Computed values

r2SCAN with HSE06 band edges gives Pb3Ba on amorphous Al2O3 (remark: a learned potential made the glass; doubtful) a φBp of 4.93 eV. r2SCAN with HSE06 band edges predicts that an AlLu electrode on a-Al₂O₃ (remark: a learned potential made the glass; doubtful) has a φBp of 4.83 eV. r2SCAN with HSE06 band edges predicts that a Pd electrode on a-HfO₂ (remark: a learned potential made the glass; doubtful) has a φBp of 2.93 eV. r2SCAN with HSE06 band edges predicts that Bi3Hf on amorphous ZrO2 (remark: a learned potential made the glass; doubtful) has a φBp of 4.12 eV. r2SCAN with HSE06 band edges predicts that an Au electrode on a-ZrO₂ (remark: a learned potential made the glass; doubtful) has a φBp of 3.01 eV. r2SCAN with HSE06 band edges predicts that a Ta₃Ni electrode on a-ZrO₂ (remark: a learned potential made the glass; doubtful) has a φBp of 4.00 eV. r2SCAN with HSE06 band edges predicts that a PbW electrode on a-HfO₂ (remark: a learned potential made the glass; doubtful) has a φBp of 3.73 eV. r2SCAN with HSE06 band edges predicts that a Ti electrode on a-HfO₂ (remark: a learned potential made the glass; doubtful) has a φBp of 4.33 eV. r2SCAN with hybrid band edges gives the GaN–a-Al₀.₉La₀.₁O₀.₉₁N₀.₃₉ interface (remark: a learned potential made the glass) a valence-edge offset (barrier for holes) of -0.0910 eV. r2SCAN+rVV10 with HSE06 band edges predicts that a hexagonal Ti₃SiC₂(0001) contact to cubic PbS(111) (remark: this method failed a lab check: a barrier's change between two metals on one substrate) has a φBp of 0.758 eV. r2SCAN with HSE06 band edges predicts that Tc3Ti on amorphous ZrO2 (remark: a learned potential made the glass; doubtful) has a φBp of 3.83 eV. r2SCAN with HSE06 band edges predicts that Al3Cu on amorphous Al2O3 (remark: a learned potential made the glass; doubtful) has a φBp of 4.78 eV. r2SCAN with HSE06 band edges gives a Ti₃Cu electrode on a-HfSiO₄ (remark: a learned potential made the glass; doubtful) a φBp of 4.86 eV. r2SCAN with HSE06 band edges predicts that an In₃Hf electrode on a-ZrO₂ (remark: a learned potential made the glass; doubtful) has a φBp of 3.95 eV. r2SCAN with HSE06 band edges predicts that a SbY electrode on a-Al₂O₃ (remark: a learned potential made the glass; doubtful) has a φBp of 4.88 eV. r2SCAN with hybrid band edges predicts that the 4H-SiC–a-YO₁.₀₉N₀.₂₇ interface (remark: a learned potential made the glass) has a valence-edge offset (barrier for holes) of 0.979 eV.